With DFT-LDA, we obtain for charge-compensated wurtzite Al0.67Sc0.33N with 2.08% of the cation sites and 2.08% of the N sites vacant (stress-free, Al31Sc16N47 SQS supercell, one configuration) (remark: the same calculation in r2SCAN+rVV10 missed its lab check) a high-frequency dielectric constant perpendicular to the c axis of 5.45 and a high-frequency dielectric constant parallel to the c axis of 5.82.
Calculations on an isolated system of one neutral sodium atom and one neutral lanthanum atom (lowest electronic state found, relative to the separated-atom limit) with scalar-relativistic CCSD(T) (remark: not checked against measurements) yield an interaction potential at an internuclear distance of 1.1 Å of 73.51 eV, an interaction potential at an internuclear distance of 1.2 Å of 52.73 eV, an interaction potential at an internuclear distance of 1.3 Å of 38.42 eV, an interaction potential at an internuclear distance of 1.4 Å of 28.09 eV, an interaction potential at an internuclear distance of 1.5 Å of 20.38 eV and an interaction potential at an internuclear distance of 1.6 Å of 14.53 eV.
With RPBE//rev-vdW-DF2, we obtain for the reaction CH2N* → CH2* + N* on Ru(0001) an ETS − EIS, with the adsorbed reactant as initial state of 1.49 eV.
Calculations on a Si atom (in SiH2; bonded to 2 H, and to 2 O of the surface) of the adsorbed product of the step O-H* + O-SiH2I* → (O)2SiH2* + HI (earlier: SiH2I2 binds at O-H and loses I as HI) on am-SiO2 with a surface OH concentration of 4.1 per nm² (adsorbed at an areal density of 0.69/nm²) with PBEsol ΔSCF on r²SCAN+rVV10 geometries (remark: not checked against measurements; one small patch, and a learned potential made the glass; the surface is metastable, as it has a lower form; the product may have lower forms) yield a Si 2p3/2 binding energy shift with respect to Si bound to 2 H and 2 I atoms in gaseous SiH2I2 of 0.10 eV.
Calculations on the elementary step CHNC* + * → CH* + CN* on Ni(111) with optB88-vdW//rev-vdW-DF2 (remark: the same calculation in rev-vdW-DF2 missed its lab check) yield an ETS − EIS, with the adsorbed reactant as initial state of 0.38 eV.
Calculations on the aqueous equilibrium [InF2(H2O)4]⁺ ⇌ [InF2(OH)(H2O)3] + H⁺ with PBE0-D3(BJ)/SMD//B3LYP-D4 with 12 explicit outer waters (remark: the same calculation in ωB97M-V/SMD missed its lab check; the method's mean absolute error on like measurements is 2.2 log units) yield an ionisation constant pKa at 25 °C of 6.4.
Calculations on an As substitutional on Sn (AsSn) in tetragonal rutile tin(IV) oxide (direction-averaged, q = +1, n_def = 1e20 cm⁻³, carrier-phonon scattering not included) with PBEsol (partly with r²SCAN force constants) + T-matrix and Boltzmann transport (remark: the same calculation in r2SCAN missed its lab check on dopants that give free carriers; the defect's scattering is probably a little low) yield a LTC at room temperature with a 20 nm boundary MFP of 9.69 W m⁻¹ K⁻¹, a LTC at room temperature with a 100 nm boundary MFP of 17.5 W m⁻¹ K⁻¹ and a LTC at room temperature with a 1000 nm boundary MFP of 26.7 W m⁻¹ K⁻¹.
Calculations on a Rh interstitial defect (Rh_{i}) in 4H-carborundum (overall spin moment 1 μB when the defect charge is +2, 2 μB when it is +1) with HISS (remark: the spin is unsure; such values missed their lab check) yield a full width at half maximum of the emission band at 0 K for electron capture at charge +2 of 0.39 eV.
Calculations on bis(ethylcyclopentadienyl)ruthenium adsorbed on a full inhibitor layer of diethyl sulfide (bound by Et2S → C4H9S* + ½ H2; 2.7 per nm²), less one molecule per cell, on bare copper(111) (slab cell with a surface area of 1.48 nm²) with optB88-vdW//r²SCAN+rVV10 (remark: not checked against measurements) yield an adsorption energy for molecular (undissociated) adsorption, negative if favorable of -1.18 eV.
Calculations on argentic oxide [P42/mmc, no. 131] (geometry optimized at the r²SCAN level) with r²SCAN + spin-orbit coupling + Boltzmann transport with a constant mean free path (remark: not checked against measurements) yield a transverse orbital magnetoresistance Δρ/ρ at Bλ = 100 T nm (averaged over three axes) of 0.69 %, a transverse orbital magnetoresistance Δρ/ρ at Bλ = 1000 T nm (averaged over three axes) of 24 %, an orbital Δρ∥/ρ0 averaged over three axes at Bℓ = 100 T·nm of 0.22 % and an orbital Δρ∥/ρ0 averaged over three axes at Bℓ = 1000 T·nm of 7.9 %.
Calculations on the reaction AlH2(acac)* → AlH2* + acac* on Al-terminated θ-CuAl2(001) (acac: acetylacetonate) with rev-vdW-DF2 (remark: this method puts whole depositions too far uphill; the surface itself rearranges) yield a reaction energy at infinite separation of the adsorbed species of 0.22 eV.
With r²SCAN + Landauer transport, we obtain for Ni at the (310)[001] Σ5 STGB of bcc Mo (solute in place of Mo, solute density per area 6.37 nm⁻²) (remark: this method missed its lab check on pure metals' clean boundaries; the solute changed the boundary's structure) a change in specific resistance relative to the clean grain boundary of 0.239 fΩ m², a resistance-area product of 0.905 fΩ m², an electron reflection coefficient R (mean) of 52.6 % and a Landauer–Büttiker conductance per unit area of 0.5816 ×10¹⁵ S/m².